First-principles data

crystal & space group & system & functional & remark & surface energy [J/m2] & expt. \\
\hline
galena (PbS) & Fm-3m & (001) surface, 14.7 Å film & DFT (LDA) & - & 0.41 & - \\
ordered In$_{0.5}$Al$_{0.5}$As$_{0.5}$Sb$_{0.5}$ (11$\bar{2}$0) & P3m1, #156 & film 6.4 angstroms in thickness & SevenNet-0 (machine-learned potential) & - & 0.29 & - \\
TaTiSi$_2$ (100) & Immm, #71 & film 8.9 angstroms in thickness & DFT-PBE & - & 2.00 & - \\
ordered Mg$_{0.5}$Zn$_{0.5}$O (110) & P4/mmm, #123 & film 4.2 angstroms in thickness & PBE+D3 & doubtful: it includes the strain energy of another functional's geometry & 1.07 & - \\
VTiO$_4$ (100) & P$\bar{4}$2$_1$m, #113 & film 9.1 angstroms in thickness & r2SCAN+rVV10 & doubtful: it includes the strain energy of another functional's geometry & 0.92 & - \\
layered hexagonal AlN (10$\bar{1}$0) & - & film 8.6 angstroms in thickness & CHGNet 0.3.0 (machine-learned potential) & - & 1.37 & - \\
K2NiF4-type MnSr$_2$O$_4$ (001) & - & film 18.8 angstroms in thickness & DFT-r2SCAN & not the ground state; doubtful: it includes the strain energy of another functional's geometry & 0.67 & - \\
MnP (001) & Pnma, #62 & film 8.7 angstroms in thickness & DFT-PBEsol & - & 2.45 & - \\
AlCu$_2$Ni (110) & F$\bar{4}$3m, #216 & film 6.0 angstroms in thickness & SevenNet-0 (machine-learned potential) & - & 1.40 & - \\
Hg$_2$MgS$_3$ (11$\bar{2}$0) & P3m1, #156 & film 6.2 angstroms in thickness & LAK & doubtful: it includes the strain energy of another functional's geometry & 0.43 & - \\
D022 Pd$_3$Ta (100) & I4/mmm, #139 & film 5.9 angstroms in thickness & DFT-PBE & - & 2.14 & - \\
rock-salt TaC (110) & - & film 9.4 angstroms in thickness & SevenNet-0 (machine-learned potential) & - & 2.76 & TaC (phase not stated): mean surface energy 1.29 J/m² (1373 K) \\